{"compound": "interstitial hydrogen in a monoclinic ZrO2(010) stack between TiN(001) electrodes", "system": "at a depth of 3.6 Å into the electrode from interface 2, 9.2×10¹³ cm⁻²", "method": "DFT-r2SCAN", "remark": "one site in one model; not checked against measurements", "defect formation energy at the electrode Fermi level, referenced to H2 molecules [eV]": 2.23}